Computed values

| crystal | case | theory | remark | result |
|---|---|---|---|---|
| amorphous In-Ga-Zn-O (In:Ga:Zn = 1:1:2) | Zn atom (neighbours O at 1.94, 1.98, 2.17 and 2.26 Å; nearest metal Ga at 2.72 Å; 2.15 Å from the defect) at an O vacancy (charge +1; the missing O was bonded to 1 In, 1 Ga and 2 Zn; nearest metals Zn at 2.2 Å, Ga at 2.3 Å, In at 2.5 Å, Zn at 2.7 Å and Zn at 2.9 Å) | DFT (r2SCAN) | not checked against measurements; a learned potential made the glass; the isotropic part lacks core polarization; this form is never the stable one in HSE06 | Fermi contact term a_iso for ⁶⁷Zn 109 MHz; zinc-67 principal hyperfine parameter A of smallest magnitude 99.0 MHz; ⁶⁷Zn hyperfine tensor eigenvalue of second-largest magnitude 107 MHz; largest-magnitude ⁶⁷Zn A-tensor principal component 120 MHz |
| gaseous MnOBr2⁻ | quintet, anion of: dibromooxomanganese | ωB97X-D3(BJ) | - | zero-point vibrational energy 0.080 eV |
| gaseous WF2Cl4⁺ | doublet, cation of: tetrachlorodifluorotungsten | ωB97X-D3(BJ) | - | W partial atomic charge (Hirshfeld) 0.75 e; Hirshfeld atomic charge of each F -0.11 e; lowest Hirshfeld partial charge on any Cl atom 0.11 e; highest Hirshfeld charge on any Cl atom 0.12 e; Hirshfeld spin on W 0.01; Hirshfeld spin population on each F atom 0.00 |
| an O vacancy near the interface of amorphous Al2O3 on amorphous InGaZn4O7 | 0.2 Å into the amorphous Al2O3 from interface 1, at a site bonded to 1 Al + 1 Ga + 2 Zn, Fermi level at the VBM of amorphous InGaZn4O7, against O2 molecules | DFT (r2SCAN) | one site in one model; a nearby site is lower; a lower state of another sort isn't counted; not converged with the cell's size; a lower structure may be missing; not checked against measurements | formation energy of the defect with charge q = +2 1.60 eV |
| vacant O site in amorphous In–Zn oxide (In:Zn = 2:1) | - | hybrid DFT (HSE06) | a learned potential made the glass; not checked against measurements; the RPA puts such levels lower in energy; leaves out sites that trap nothing; some of its traps are shallow in r2SCAN, and may ionise in a larger cell | standard deviation over sites of the Fermi level at which charge states +2 and 0 have equal formation energy 0.33 eV; σ[ε(+2/0)] over sites, any downhill hops included for each charge state 0.32 eV; σ of the (+2/0) transition level over sites, same site for both charge states 0.37 eV |
| In-Zn-O in the amorphous phase (In:Zn at. ratio 1:5) | O atom (bonded to 2 In and 2 Zn; 3.11 Å from the defect) at an O vacancy holding one H (charge -1; as H on metal; the missing O was bonded to 3 In; nearest metals In at 2.1 Å, In at 2.1 Å, In at 2.3 Å, In at 3.5 Å and Zn at 3.5 Å) | LAK on r²SCAN geometries | such values missed their lab check; a learned potential made the glass; it may ionize in a larger cell; metals trap two of the electrons, and in HSE06 such forms are almost never as stable as charge +1; the sign means little, as η is near 1 | ¹⁷O quadrupole coupling constant (C_Q) -1.51 MHz |
| initially bare bixbyite Y2O3(111), after adsorbing 9.3 HF per nm² | 1.94 nm² cell | HSE06//r²SCAN+rVV10 | a rebuilt layer, which a real surface needn't reach | ΔV_vac relative to the unmodified surface, referenced to the bulk-like potential in the slab interior -0.28 eV |
| free pair of neutral iron and lanthanum atoms | energies in the center-of-mass system, collision at zero impact parameter, lowest state found | scalar-relativistic r²SCAN | not checked against measurements | distance of closest approach r_0 at E = 300 eV 0.848 Å; distance of closest approach r_0 at E = 1000 eV 0.623 Å; distance of closest approach r_0 at E = 3000 eV 0.4486 Å |